DFT results

At the DFT (PBEsol) level, CaCo2Ge2 (I4/mmm) shows an atomic volume of 15.6 Å³ per atom.

According to MACE-MPA-0 (machine-learned potential), rhombohedral Hg7S2Te5 (R3m) has a compression modulus of 37 GPa.

At the r2SCAN meta-GGA level, tetragonal Sc2Cu2In (P4/mbm) shows an atomic volume of 18.0 Å³ per atom.

According to DFT-LDA, cubic Sc6In2N (Fm-3m) ((111) biaxial strain, ε∥ = +3%, ε⊥ = 0) has a computed band gap Eg of 0.00 eV.

According to SevenNet-l3i5 (machine-learned potential), double perovskite LiLa2RuO6 (+2.4% (001) biaxial strain) has a strain-induced change in total energy of 6.393 meV per atom and an average in-plane stress (tensile positive) of 3.287 GPa.

According to r2SCAN meta-GGA, Pt3Te2 (R32) has a lattice parameter a of 6.755 Å, a c of 8.078 Å, a density of 13.12 g/cc, a mean nearest-neighbor separation of 2.657 Å, a minimum distance from Te to its nearest neighbors of 2.657 Å and a maximum first-shell bond length around tellurium of 2.722 Å.

According to PBEsol+DMFT, orthorhombic Sr2NiF6 (Cmce) has a largest persistent d-electron local moment in the paramagnet of 1.932 Bohr magnetons and a largest instantaneous d-shell magnetic moment of 1.949 Bohr magnetons.

At the SevenNet-0+D3(BJ) (machine-learned potential) level, orthorhombic ordered W0.75Mo0.25S2 (Imm2) ((010) biaxial strain, ε∥ = -3%, ε⊥ = 0) shows a strain-induced change in total energy of 31.32 meV per atom and an average in-plane stress (tensile positive) of -10.65 GPa.

According to r2SCAN meta-GGA, tetragonal ordered Sc0.8Ga0.2N (I-4m2) has a compression modulus of 154 GPa.

At the MS-B86bl level, trigonal Co2AlSi2 (P-3m1) (+1.12% [1-100]/[11-20] shear strain) shows an average DOS within approximately ±0.2 eV of the Fermi level of 0.290 states/eV per atom.

At the MACE-MPA-0 (machine-learned potential) level, WC-type MoC shows a G_VRH of 146.3 GPa, an E_VRH of 387.4 GPa, a single-crystal elastic constant C11 of 548.4 GPa, a single-crystal elastic constant C12 of 225.7 GPa, a single-crystal elastic constant C13 of 258.2 GPa and a single-crystal elastic constant C33 of 758.3 GPa.

According to MACE-MPA-0 (machine-learned potential), orthorhombic BaNi2Si (Pmmn) has a G_VRH of 21.98 GPa, an E_VRH of 59.20 GPa, a ν_VRH of 0.347, a longitudinal acoustic velocity (polycrystalline average) of 4.036 km s⁻¹, a transverse acoustic velocity vT in polycrystalline form of 1.954 km s⁻¹ and a Debye temperature from elastic wave velocities of 239.3 K.

At the MACE-MPA-0 (machine-learned potential) level, cubic Ga4As3Bi (P-43m) shows an atomic volume of 26.1 Å³ per atom.

At the LC-ωPBE level, monoclinic Cu2SiSe3 (Cc) (+1.5% (100) biaxial strain) shows a photon energy at which the absorption coefficient reaches 10 μm⁻¹ of 6.321 eV, an optical reflectivity at a wavelength of 589 nm of 15.16 %, an index of refraction at 589 nm of 2.275, an extinction coefficient κ (λ = 589 nm) of 0.000, an index of refraction at 193 nm of 3.319 and an extinction coefficient κ (λ = 193 nm) of 0.274.

According to r2SCAN meta-GGA, monoclinic Mg2Co2Ga3 (C2/m) has an average DOS within approximately ±0.2 eV of the Fermi level of 0.552 states/eV per atom.

At the DFT (PBEsol) level, tetragonal MgAu2SiSe4 (I-42m) shows a lowest zone-center optical phonon frequency (negative if imaginary) of -29.51 1/cm.